Calculated properties

We ran DFT (r2SCAN) on CaCo₂Si₂ [No. 129] and found that its volume per atom is 14.6 Å³/atom. We ran hybrid DFT (HSE06) on BaInBrCl₂ [No. 11] and found that its theoretical Eg (direct) is 4.03 eV and its theoretical electronic band gap Eg with SOC included is 3.97 eV. When RbFeBr₄ [No. 11] is calculated with r²SCAN+U+rVV10, the energy separation to the next valence band of the same spin is 0.08 eV. When MgAgAs-type ErNiSb is calculated with DFT (r2SCAN), the elastic stiffness constant C11 is 213 GPa, the elastic stiffness constant C12 is 48.3 GPa and the elastic stiffness constant C44 is 57.4 GPa. When manganese diselenide [No. 166] is calculated with r²SCAN+rVV10, the maximum ρλ over the transport axes is 61.8 ×10⁻¹⁶ Ω m² and the current spin polarisation P is 98 %. When CaNi12B6 [R-3m] is calculated with DFT (r2SCAN), the ⟨ε2^inter⟩ (800–2500 nm) is 42. When Na2PdS2 [Immm] is calculated with DFT (r2SCAN), the formation enthalpy is -0.98 eV atom⁻¹. When FeV(PO₄)₂(OH)₂ [No. 2] is calculated with r²SCAN+U, the magnetic moment per atom is 0.00 μB per atom. When Sr₃Pa₂MgP₆ [No. 12] is calculated with hybrid DFT (HSE06), the theoretical energy gap is 1.44 eV. When V2(PO4)3 [P21/c] is calculated with r²SCAN+U, the incompressibility is 65 GPa. We ran DFT (r2SCAN) on AgZn₂Al₂ [No. 166] and found that its Vzz(Al) is -0.35 ×10²¹ V/m², its Al quadrupolar asymmetry parameter ηQ is 0.00, its unsigned quadrupole coupling constant (QCC) of Al is 1.24 MHz and its highest Al NQR frequency is 0.371 MHz. When Na₃SmMn₃O₃(AsO₄)₃ [No. 176] is calculated with r²SCAN+U, the ab-plane effective electron mass is 5.0 m_0 and the electron effective mass along c is 1.5 m_0.